Simulation summary

Task: estimate the r2SCAN result for CePmO2Te (space group I4mm).
Answer: Ce spin moment magnitude (with SOC, without Pm 4f moments) 0.87 μB and total spin moment including spin-orbit coupling, without the Pm 4f contribution 0.99 μB per formula unit